Computed values

ErAgPb (#189) / r²SCAN / percentage change in lattice constant a for a volume change of 1% 0.37 / percent change in lattice parameter c per 1% change in volume 0.26
N$_{2}$H$_{9}$InP$_{2}$O$_{8}$ (#43) / r²SCAN / percentage change in lattice constant a for a volume change of 1% 0.15 / Δb/b (%) per 1% ΔV/V 0.50 / percent change in lattice parameter c per 1% change in volume 0.35
CaAuAl (#62) / r²SCAN / percentage change in lattice constant a for a volume change of 1% 0.35 / Δb/b (%) per 1% ΔV/V 0.29 / percent change in lattice parameter c per 1% change in volume 0.36
Zr$_{2}$Ni$_{2}$Sn (#127) / r²SCAN / percentage change in lattice constant a for a volume change of 1% 0.31 / percent change in lattice parameter c per 1% change in volume 0.38
LiFeAs (#129) / r²SCAN / percentage change in lattice constant a for a volume change of 1% 0.33 / percent change in lattice parameter c per 1% change in volume 0.34
Sc$_{4}$Te$_{5}$S (#12) / r2SCAN+rVV10 / percentage change in lattice constant a for a volume change of 1% 0.26 / Δb/b (%) per 1% ΔV/V 0.33 / percent change in lattice parameter c per 1% change in volume 0.40
CaNiIn$_{2}$ (#63) / r²SCAN / percentage change in lattice constant a for a volume change of 1% 0.25 / Δb/b (%) per 1% ΔV/V 0.50 / percent change in lattice parameter c per 1% change in volume 0.26
α-quartz GeO2 (P3121) / r²SCAN / percentage change in lattice constant a for a volume change of 1% 0.41 / percent change in lattice parameter c per 1% change in volume 0.17
GaAlN$_{2}$ (#26) / r²SCAN / percentage change in lattice constant a for a volume change of 1% 0.33 / Δb/b (%) per 1% ΔV/V 0.33 / percent change in lattice parameter c per 1% change in volume 0.34
Sb$_{8}$Te$_{9}$ (#166) / r2SCAN+rVV10 / percentage change in lattice constant a for a volume change of 1% 0.15 / percent change in lattice parameter c per 1% change in volume 0.70
TiP-type HfAs (#194) / r²SCAN / percentage change in lattice constant a for a volume change of 1% 0.37 / percent change in lattice parameter c per 1% change in volume 0.25
MnSn(BO3)2 (R-3) / r2SCAN+U / percentage change in lattice constant a for a volume change of 1% 0.21 / percent change in lattice parameter c per 1% change in volume 0.59